When Pd₅Ag₂ (space group C2/c, #15) is calculated with PBEsol, the Debye temperature from elastic constants is 271.8 K.
We ran PBEsol on SnGe₄Si (space group Cm, #8) and found that its Debye temperature from elastic constants is 331.5 K.
When CdSiSbAs (space group I2₁2₁2₁, #24) is calculated with PET-OMat-S+D3(BJ) (machine-learned potential), the Debye temperature from elastic constants is 244.2 K.
When Cs₂PtI₂Br₂ (space group Pmm2, #25) is calculated with PET-OMat-S (machine-learned potential), the Debye temperature from elastic constants is 90.66 K.
We ran r2SCAN on ScPb₂ (space group P2₁/m, #11) and found that its Debye temperature from elastic constants is 184.0 K.
When Ti3GeC (space group Cmcm) is calculated with PBEsol, the Debye temperature from elastic constants is 603.6 K.
We ran PBEsol on CuAl₂Se₃I (space group Cm, #8) and found that its Debye temperature from elastic constants is 247.1 K.
When Cs₂K₄IBr₅ (space group Cmmm, #65) is calculated with HSE06, the Debye temperature from elastic constants is 133.7 K.
We ran PBEsol on Ba₅SnS₆ (space group C2/m, #12) and found that its Debye temperature from elastic constants is 250.8 K.
We ran PET-MAD-S 1.6+D3(BJ) (machine-learned potential) on AlBiV₂O₈ (space group P1̄, #2) and found that its Debye temperature from elastic constants is 415.4 K.
We ran PBEsol on Ca₂AlF₈ (space group C2/m, #12) and found that its Debye temperature from elastic constants is 422.8 K.
When La2PdNiCu (space group P21/m) is calculated with r2SCAN, the Debye temperature from elastic constants is 167.1 K.
We ran r2SCAN on Rb₂GeClI₃ (space group Immm, #71) and found that its Debye temperature from elastic constants is 130.4 K.
We ran HSE06 on MgAl₂Se₃S (space group Cm, #8) and found that its Debye temperature from elastic constants is 283.9 K.
We ran PET-OMat-S (machine-learned potential) on Al₃Ga₅P₄As₄ (space group P1̄, #2) and found that its Debye temperature from elastic constants is 244.9 K.
When KAgLa2Cd2F12 (space group P-6) is calculated with PET-MAD-S 1.6 (machine-learned potential), the Debye temperature from elastic constants is 287.8 K.
When Sc4TlIn3Se8 (space group R-3m) is calculated with PBEsol, the Debye temperature from elastic constants is 252.9 K.
We ran SevenNet-0 (machine-learned potential) on Gd3Ag3Si2Ge (space group P-62m) and found that its Debye temperature from elastic constants is 236.1 K.
We ran PET-OMat-S (machine-learned potential) on Fe₂Ga₈AlIn (space group I4/m, #87) and found that its Debye temperature from elastic constants is 293.3 K.
We ran PBEsol on TaNbCN (space group P3m1) and found that its Debye temperature from elastic constants is 615.8 K.
When NbMnRuIr (space group F4̄3m, #216) is calculated with r2SCAN, the Debye temperature from elastic constants is 397.5 K.
We ran PBEsol on ZrNiSi2 (space group Cmcm) and found that its Debye temperature from elastic constants is 485.2 K.
When ZrW₂O₈ (space group C2/c, #15) is calculated with PET-MAD-S 1.6 (machine-learned potential), the Debye temperature from elastic constants is 409.7 K. As measured, ZrW2O8 (phase not stated) has a Debye temperature of 311 K (calorimetric, from Debye T^3 law, 1.8-2.6 K, low-temperature heat capacity).
We ran PBEsol on ScPbIO₆ (space group P312, #149) and found that its Debye temperature from elastic constants is 339.9 K.